Calculated properties

MoSSe (space group Pnma, No. 62), nanosheet, 4 ML by r2SCAN+D3(BJ) -> electron affinity 4.18 eV
HfCoNiSi2 (space group C2/m, No. 12), Al_Si (next to 3 Co, 1 Ni and 1 Si), 1/12 substitution by r²SCAN -> length of lattice vector a 10.37 Å, unit cell dimension b 3.706 Å, c 7.414 Å, average bond length at the dopant site (5 nearest neighbors) 2.302 Å, change in cell volume per atom 0.778 %